BaIn [Cmcm, no. 63]
functional: HSE06 + spin-orbit coupling
undoped thermopower S at room temperature with relaxation time inversely proportional to the DOS: -10 μV K⁻¹
undoped thermopower S at 600 K with relaxation time inversely proportional to the DOS: 5 μV K⁻¹
undoped thermopower S at 900 K with relaxation time inversely proportional to the DOS: 14 μV K⁻¹

AgV3O8 [P21/m], electrons
functional: HSE06 + spin-orbit coupling
thermopower S with 1e+18 carriers/cm³ at room temperature: -686 μV K⁻¹
thermopower S with 1e+19 carriers/cm³ at room temperature: -488 μV K⁻¹
thermopower S with 1e+20 carriers/cm³ at room temperature: -290 μV K⁻¹
thermopower S with 1e+21 carriers/cm³ at room temperature: -102 μV K⁻¹

Mg2OS [Pmmn, no. 59], T = 600 K
functional: r2SCAN meta-GGA
phononic part of the thermal conductivity for heat flow along the crystallographic a axis: 3.8 W/mK
b-axis lattice thermal conductivity: 6.2 W/mK
c-axis lattice thermal conductivity: 3.1 W/mK

AgCrO8P2 [P-1, no. 2]
functional: r2SCAN+U
remark: may be too low, without LO-TO splitting
maximum phonon wavenumber: 1084 cm-1